{"compound": "K₅Sr₂P₃", "space_group": "I4/mmm, No. 139", "method": "DFT-PBE", "hole effective mass (harmonic mean over directions) [mₑ]": 0.631, "GH [GPa]": 11.66, "VRH Young's modulus [GPa]": 29.23, "second-order elastic constant C11 [GPa]": 36.07, "second-order elastic constant C12 [GPa]": 17.60, "second-order elastic constant C13 [GPa]": 9.88}
{"compound": "Hf₂ZrTi₄N₇", "space_group": "I4mm, No. 107", "method": "DFT-PBEsol", "ΔEf [eV atom⁻¹]": -1.93}
{"compound": "TaNbO5", "space_group": "P21/m", "system": "N substituting for O (next to 1 Nb and 1 Ta), 1 in 20", "method": "DFT (r2SCAN)", "remark": "doubtful: it includes the strain energy of another functional's geometry", "ΔE_sub [eV]": 4.74}
{"compound": "B₂NP (11-20)", "space_group": "R3m, No. 160", "system": "t_film = 8.7 Å", "method": "hybrid DFT (HSE06)", "electron affinity (EA) [eV]": 4.16}
{"compound": "TaNbS3Se", "space_group": "P3m1", "system": "Sb substituting for Nb, 1 in 4", "method": "DFT (LDA)", "remark": "doubtful: it includes the strain energy of another functional's geometry", "ΔE_sub [eV]": 4.23}
{"compound": "Y₃BiCl₁₂", "space_group": "Im-3m, No. 229", "method": "PET-MAD-S 1.6 (machine-learned potential)", "GH [GPa]": 14.16, "VRH Young's modulus [GPa]": 37.80, "largest normal-mode wavenumber at the simulation cell's Brillouin-zone center [1/cm]": 335.1, "polycrystalline Poisson's ratio ν (Hill average)": 0.335}
{"compound": "ordered InP₀.₅As₀.₅", "space_group": "Cm, No. 8", "method": "DFT-PBE", "ΔEf [eV atom⁻¹]": -0.25}
{"compound": "HfZrO4", "space_group": "P21/c", "system": "(001) surface, 8.0 Å film", "method": "DFT (LDA)", "average nearest-neighbor distance ⟨dNN⟩ [Å]": 1.999, "film thickness (nucleus to nucleus) [Å]": 6.777, "shortest interatomic distance d_min [Å]": 1.952}
{"compound": "NiSnSb₂ (11-20)", "space_group": "R3m, No. 160", "system": "t_film = 6.3 Å", "method": "DFT-PBEsol", "surface energy γ [J m⁻²]": 0.33}
{"compound": "Rb4WSeO6", "space_group": "P3", "method": "DFT (LDA)", "ρ_calc [g/cm^3]": 4.544, "average nearest-neighbor distance ⟨dNN⟩ [Å]": 2.099, "lattice parameter a [Å]": 6.319, "unit-cell parameter c [Å]": 7.403, "mean bond length at the Rb site for 6-fold coordination [Å]": 2.917}
{"compound": "Hf2S2SeTe", "system": "sheet", "method": "LAK", "remark": "doubtful", "electron affinity (EA) [eV]": 4.67}
{"compound": "ZrTe₂", "space_group": "P-3m1, No. 164", "system": "isolated sheet, 1 ML", "method": "PET-OMAD-S (machine-learned potential)", "remark": "doubtful: it includes the strain energy of another functional's geometry", "ΔEf [eV atom⁻¹]": -0.86}
{"compound": "ordered TiS₁.₅Se₀.₅", "space_group": "P3m1, No. 156", "system": "V_Se (q = 0), 24-atom cell, chemical potentials of the pure elements", "method": "DFT (r2SCAN)", "remark": "doubtful: it includes the strain energy of another functional's geometry", "formation energy E_f [eV]": 2.56}
{"compound": "RuNiAl₃ (110)", "space_group": "I4mm, No. 107", "system": "t_film = 8.6 Å", "method": "DFT (r2SCAN)", "vacuum work function [eV]": 4.65}
{"compound": "ZrNiGe₂ (100)", "space_group": "Pmn2₁, No. 31", "system": "t_film = 7.9 Å", "method": "DFT (LDA)", "vacuum work function [eV]": 4.30}
{"compound": "EuGe2-type CaSi₂", "space_group": "P-3m1, No. 164", "system": "V_Ca (q = 0), 27-site supercell", "method": "AM05", "DOS near EF (about ±0.4 eV) [states/eV per atom]": 0.249}